We ran r2SCAN on Mg₂AgSn (space group No. 123) and found that its formation energy per atom is -0.12 eV atom⁻¹.
When Ba2MgZn3 (space group Cmcm) is calculated with r2SCAN, the formation energy per atom is -0.15 eV atom⁻¹.
We ran r²SCAN+rVV10 on Na₂HgSiS₄ (space group No. 82) and found that its formation energy per atom is -0.92 eV atom⁻¹.
We ran r2SCAN on Cu₆GaGe (space group No. 187) and found that its formation energy per atom is -0.04 eV atom⁻¹.